Simulation summary

Compound, Symmetry, Case, Method, Remark, Result, measured
ZnInAsSe, "R3m, #160", -, DFT (PBEsol), -, heat of formation -0.38 eV per atom, -
MgCuAl, "Imma, #74", -, DFT (PBEsol), -, compression modulus 89 GPa, -
orthorhombic tin(II) selenide, "Pnma, #62", -, optB88-vdW, "doubtful: the k-points may have missed a band edge, or a crossing of bands", computed energy band gap 0.76 eV, "band gap = 0.86 eV (layered orthorhombic, 298 K)"
AgCd₂AlTe₄, "I-42m, #121", -, DFT-LDA, -, hole effective mass m_h* harmonically averaged over directions 0.197 mₑ, -
Zr₂HfN₃, "Immm, #71", -, MACE-MPA-0 (machine-learned potential), -, Voigt–Reuss–Hill shear modulus 129.1 GPa; Young's modulus (Voigt–Reuss–Hill average) 332.3 GPa; Poisson's ratio (Voigt–Reuss–Hill average) 0.287; polycrystalline longitudinal sound velocity 6.829 km s⁻¹; polycrystalline shear wave velocity 3.735 km s⁻¹; θ_D^el 540.9 K, -
LaMn₂Ga₂C, "P4/mmm, #123", -, DFT (PBEsol), -, average volume per atom 14.5 Å³/atom, -
GaAl₂N₃, "I-4m2, #119", -4.5% uniaxial strain along [001], PET-OMat-S+D3(BJ) (machine-learned potential), -, E_strained − E_unstrained 11.62 meV/atom; uniaxial tensile stress (negative in compression) -6.899 GPa, -
Cd4Hg2Se2TeS3, C2, at 6 GPa, DSH+SOC, -, computed E_g^dir 1.430 eV, -
Mg2ZnC3N6, C2/m, -, r2SCAN meta-GGA, -, direction-averaged lattice contribution to the thermal conductivity at 300 K 7.399 W m⁻¹ K⁻¹, -
lead hafnium oxide, "C2/m, #12", -, HSE06 hybrid DFT, -, heat of formation -2.55 eV per atom, -
YAgCuSi₂, "I-4m2, #119", -, PET-OMAD-S (machine-learned potential), without LO-TO splitting, maximum zone-center phonon frequency (no LO-TO splitting) 476 cm^-1, -
BaMg₂Cu₂, "I4/mmm, #139", -, rev-vdW-DF2, -, electronic density of states near the Fermi level (within about 0.2 eV) 0.523 states/eV per atom, -
B1 sodium fluoride, -, -1.5% biaxial strain in the (111) plane, DFT (PBEsol), doubtful, frequency of the lowest Γ-point optical mode (negative values denote imaginary frequencies) 258.6 cm^-1, -
Sr₂Ca₂Mg₂SbAsP₂, "Cm, #8", -, DFT (PBEsol), -, compression modulus 45 GPa, -
Ba₃Sr₂SnS₆, "C2, #5", -, r2SCAN meta-GGA, -, average distance from the Sr site to its 6 nearest neighbors 3.055 Å, -
Ag₂PbBr₄, "C2/m, #12", +1.5% biaxial strain in the (010) plane, GFN1-xTB (tight binding), doubtful: it relaxed to a cell whose proportions differ from the given one's by over 8%, average volume per atom 30.6 Å³/atom, -